LDA predicts that tetragonal Zr$_{2}$Rh$_{2}$BiSb (space group P-4m2, tetragonal) has an energy of mixing ΔE$_{mix}$ (reference states: ZrRhSb and ZrRhBi, both in space group F-43m) of 2.174 meV/atom.
vdW-DF3-opt1 gives Zr4Rh4BiSb3 (space group P-43m) an energy of mixing ΔE$_{mix}$ (reference states: ZrRhSb and ZrRhBi, both in space group F-43m) of 1.676 meV/atom.
B1WC predicts that cubic Zr$_{4}$Rh$_{4}$Bi$_{3}$Sb (space group P-43m, cubic) (remark: doubtful: it includes the strain energy of another functional's geometry) has an energy of mixing ΔE$_{mix}$ (reference states: ZrRhSb and ZrRhBi, both in space group F-43m) of 1.444 meV/atom.